[hybrid DFT (HSE06)] monoclinic Pt₇Ag₄ (C2/m, No. 12), (001) surface, 13.4 Å thick film: E_vac − EF = 5.4 eV
[PBEsol+SOC] tetragonal TiCoAl (I4mm, No. 107), (100) surface, 5.6 Å thick film (remark: doubtful): E_vac − EF = 3.9 eV
[mBEEF] orthorhombic Ca₃MgIn (Cmcm, No. 63), (001) surface, 10.9 Å thick film: E_vac − EF = 3.1 eV
[rMS-RPBEl] monoclinic Ca₃Ga₄Si₂ (C2/m, No. 12), (110) surface, 7.8 Å thick film: E_vac − EF = 3.8 eV
[DFT (r2SCAN)] orthorhombic MnFe₃Co₂ (Cmmm, No. 65), (010) surface, 17.9 Å thick film: E_vac − EF = 4.8 eV
[DFT (r2SCAN)] TaWCr2 (Fm-3m), (110) surface, 4.3 Å film: E_vac − EF = 4.5 eV
[r²SCAN+D3(BJ)] MAX-phase Hf₂AlC, (101̄0) surface, 14.0 Å thick film: E_vac − EF = 3.9 eV
[DFT (r2SCAN)] rhombohedral Nb₄W₃ (R3̄m, No. 166), (0001) surface, 13.0 Å thick film: E_vac − EF = 4.1 eV
[DFT (r2SCAN)] Sc2O (P-3m1), (11-20) surface, 4.8 Å film: E_vac − EF = 3.1 eV
[DFT-PBEsol] orthorhombic Zr₃Ni (Cmcm, No. 63), (100) surface, 8.0 Å thick film: E_vac − EF = 3.5 eV
[DFT (r2SCAN)] FeRh5Ga4 (P4/mmm), (110) surface, 8.4 Å film: E_vac − EF = 4.9 eV
[SG4] trigonal La₂Pd₆In (P3̄m1, No. 164), (101̄1) surface, 15.5 Å thick film: E_vac − EF = 2.8 eV